Computed values

Formula; Symmetry; expt.; Method; Result
LiGdMg10Se12; No. 156; -; r2SCAN; "density 4.46 g/cm^3; energy relative to competing phases 183 meV atom⁻¹"
Na3LiDy4Cu24O32; Im-3; -; r2SCAN+U; "density 6.78 g/cm^3; energy relative to competing phases 21 meV atom⁻¹"
Ba2Sr2Zr3O8Se2; No. 139; -; r2SCAN; "density 5.72 g/cm^3; energy relative to competing phases 62 meV atom⁻¹; cohesion energy 6.36 eV atom⁻¹"
lead aluminate (PbAl2O4); No. 1; PbAl2O4 (P21): density 5640 kg/m³; r2SCAN; "density 5.13 g/cm^3; energy relative to competing phases 49 meV atom⁻¹; cohesion energy 5.72 eV atom⁻¹"
Ag2MnTeO6; R3; -; r2SCAN+U+rVV10; density 6.53 g/cm^3
Sr2MnGe3(PO4)6; No. 1; -; r2SCANh; "density 3.92 g/cm^3; energy relative to competing phases 30 meV atom⁻¹"
Ti5Ta3Al2B8C2; No. 194; -; r2SCAN; "density 7.33 g/cm^3; energy relative to competing phases 37 meV atom⁻¹; cohesion energy 6.87 eV atom⁻¹; DOS at E_F 0.20 per eV per atom"
NdPaO4; No. 227; -; r2SCAN; "density 8.84 g/cm^3; energy relative to competing phases 21 meV atom⁻¹"